{"compound": "Sb₄Se₄TeS", "space_group": "P2/m, No. 10", "system": "biaxial ε∥ = -1.5%, (001) plane", "method": "r2SCAN+D3(BJ)", "calculated VBM–CBM gap [eV]": 0.28}
{"compound": "Al₂ZrO₅", "space_group": "Cmcm, No. 63", "method": "PBEsol", "ε∞ (isotropic average)": 3.705, "directionally averaged long-wavelength refractive index": 1.925}
{"compound": "BeCdGeTe4", "space_group": "I-4", "method": "HSE06", "volume [A^3/atom]": 30.5}
{"compound": "Ba₂Nb₂O₇", "space_group": "C2/m, No. 12", "method": "PBEsol", "volume [A^3/atom]": 20.0}